Calculated properties

Q: What does r2SCAN+rVV10 give for RbBiHgI6 (space group P312)?
A: The occupied Hg 5d band center relative to the valence band maximum is -5.78 eV, the n(I 5p) per atom summed over filled states is 5.4 and the occupied I 5p band center relative to the valence band maximum is -1.11 eV.

Task: estimate the DFT-r2SCAN result for NiAl2S4 (space group Imma).
Answer: average electron effective mass 1.30 m_e

Q: What does DFT-r2SCAN give for ScHfPt (space group Pnma)?
A: The unscreened plasma energy of the conduction electrons is 2.39 eV, the smallest eigenvalue of the unscreened plasma frequency tensor is 2.10 eV, the energy of the lowest-lying plasmon is 13.83 eV, the total solar absorptance of an opaque surface is 52 %, the visible light transmittance of a 10 nm film is 29 % and the spectral width of the indefinite-permittivity range is 0.00 eV.

Q: What does DFT-r2SCAN give for MgPtCm2O6 (space group P2_1/c)?
A: The density of states effective mass for electrons is 4.1 m_e, the 300 K effective density of conduction-band states NC is 2.1e+20 cm^-3, the spacing of the two lowest conduction bands in the spin channel of the CBM is 0.00 eV, the mh* is 3.6 m_e, the hole density-of-states effective mass is 6.3 m_e and the 300 K effective density of valence-band states NV is 4e+20 cm^-3.

Q: What does DFT-r2SCAN give for Ca2Ni3IrP4 (space group P-4m2)?
A: The largest sphere-integrated spin magnetic moment is 0.49 μB.

Q: What does DFT-HSE06 give for C21H15NS (space group P-1)?
A: The calculated VBM–CBM gap is 2.89 eV.

Task: estimate the r2SCAN+rVV10 result for BaSrZnGa (space group R3m).
Answer: real part of the dielectric constant at a wavelength of 633 nm -6.2 and imaginary part of the relative permittivity at 633 nm 12

Task: estimate the DFT-r2SCAN result for Mg6Pt5 (space group Cmmm) (remark: elastically unstable).
Answer: second-order elastic constant C44 56.8 GPa, second-order elastic constant C55 56.6 GPa and second-order elastic constant C66 -11.6 GPa

Task: estimate the r2SCAN+rVV10 shifted to the HSE06 gap result for Cs4NdAc3S8 (space group R-3m).
Answer: static refractive index n(0) 2.10, ε∞ 4.40, n at 589 nm 2.19, static electronic birefringence 0.068, 589 nm birefringence 0.085 and νd 16

Task: estimate the DFT-r2SCAN result for NaNb6O15F (space group Amm2).
Answer: nearest-neighbour Nb–O distance 1.88 Å, nearest-neighbour Nb–F distance 1.95 Å and nearest-neighbour Na–O distance 2.52 Å

Task: estimate the r2SCAN+rVV10 result for 3R-NbS2 (space group R3m).
Answer: effective mass of holes in the a–b plane 1.9 m_e and hole effective mass along the c axis 6.6 m_e

Q: What does DFT-r2SCAN give for LaTaN3 (space group C2/m)?
A: The electron effective mass at 7° from the normal to the ab plane is 2.4 m_e and the conduction-band effective mass normal to that direction is 0.95 m_e.

Task: estimate the r2SCAN+rVV10 result for Cs2LiBiBr6 (space group Fm-3m).
Answer: second-order elastic constant C11 37.5 GPa, second-order elastic constant C12 14.0 GPa and second-order elastic constant C44 11.7 GPa

Q: What does r2SCAN+U give for K2Fe(AsO4)2 (space group P-3)?
A: The electric field gradient Vzz at K is -1.86 ×10²¹ V/m², the asymmetry parameter of the electric field gradient at K is 0.45, the absolute value of the nuclear quadrupole coupling constant of potassium is 2.72 MHz, the maximum potassium nuclear quadrupole resonance (NQR) frequency is 1.41 MHz, the electric field gradient Vzz at Fe is -1.47 ×10²¹ V/m² and the asymmetry parameter of the electric field gradient at Fe is 0.60.

Task: estimate the r2SCAN+U result for Mg30SnVO32 (space group P4/mmm).
Answer: atomic volume 9.6 Å3/atom

Q: What does DFT-r2SCAN give for V3FeRu2 (space group P4/mmm)?
A: The average QTAIM charge of V is 1.00 e, the average QTAIM charge of Fe is -0.65 e and the average QTAIM charge of Ru is -1.17 e.